DFT results

ScTi₄Ir₅(110) (P4/mmm) (film thickness 8.3 Å) was studied in PET-OMAD-S (machine-learned potential), where its surface energy per unit area equals 2.21 J m-2. Within HSE06 hybrid DFT, the (010) surface of SrHN (Cmcm) (12.6 Å film) is found to have a surface energy per unit area of 0.58 J m-2. Within r2SCAN meta-GGA, SrPtAl₂(11-20) (R-3m) (film thickness 6.5 Å) is found to have a surface energy per unit area of 1.18 J m-2. Within HSE06 hybrid DFT, In₄AlP₄As(100) (I-4m2) (film thickness 6.2 Å) (remark: doubtful: it includes the strain energy of another functional's geometry) is found to have a surface energy per unit area of 0.75 J m-2. Within GGA-PBEsol, Cr₄Ni(010) (Fmmm) (film thickness 5.8 Å) (remark: doubtful) is found to have a surface energy per unit area of 3.34 J m-2. Within PET-MAD-S 1.6 (machine-learned potential), Ta₅Ru(010) (Cmmm) (film thickness 13.7 Å) is found to have a surface energy per unit area of 2.90 J m-2. The (010) surface of Mg4La2PtPd (Amm2) (8.5 Å film) was studied in GGA-PBEsol, where its surface energy per unit area equals 1.06 J m-2. YNiP₂(100) (I-4m2) (film thickness 9.4 Å) was studied in DFT-LDA (remark: doubtful: it includes the strain energy of another functional's geometry), where its surface energy per unit area equals 1.85 J m-2. CoCuAl₃(11-20) (R3m) (film thickness 5.5 Å) was studied in EAM (force field), where its surface energy per unit area equals 1.32 J m-2. Within r2SCAN meta-GGA, In₂AlN₃(100) (I-4m2) (film thickness 8.4 Å) is found to have a surface energy per unit area of 1.75 J m-2. Ti₃GaC(110) (C2/m) (film thickness 8.9 Å) was studied in PET-MAD-S 1.6 (machine-learned potential), where its surface energy per unit area equals 2.62 J m-2. Within r2SCAN meta-GGA, La₂ZnCrO₆(11-20) (R-3) (film thickness 5.5 Å) (remark: doubtful: the reference from which the result counts may be unsound) is found to have a surface energy per unit area of 0.88 J m-2. Sr₆Rh₂Ag(10-11) (P-31m) (film thickness 9.5 Å) was studied in HSE06 hybrid DFT (remark: doubtful: it includes the strain energy of another functional's geometry), where its surface energy per unit area equals 0.43 J m-2. Pb₃Sn₂Se₄Te(11-20) (R3m) (film thickness 6.5 Å) was studied in HSE06 hybrid DFT, where its surface energy per unit area equals 0.35 J m-2. Within GGA-PBEsol, RhNiCu₂(100) (I-4m2) (film thickness 7.3 Å) is found to have a surface energy per unit area of 2.20 J m-2. Ta₂Nb₇(010) (C2/m) (film thickness 4.6 Å) was studied in HSE06 hybrid DFT (remark: doubtful: it includes the strain energy of another functional's geometry), where its surface energy per unit area equals 2.37 J m-2.